formula, symmetry, functional, formation energy [eV/atom], measured
C2 Lu1 Ni1, Amm2, vdW-DF-cx, -0.40, -
chalcopyrite CuAlS2, I-42d, r2SCAN+rVV10, -0.97, -
perovskite CaSnO3, -, r2SCAN+D4, -2.55, -
Na3As-type Na3Sb, -, r2SCAN+D3, -0.59, "formation enthalpy = -197.6 kJ/mol, or -0.512 eV/atom"
Cs2TeI6, Fm-3m, AM05, -0.81, -
Fe2Ge3, P-4c2, AM05, -0.22, -
red bronze KMo3O9, -, r2SCAN meta-GGA, -2.16, -
Cu1 P2, P2_1/c, RPBE, -0.10, formation enthalpy = -121 kJ/mol (298 K)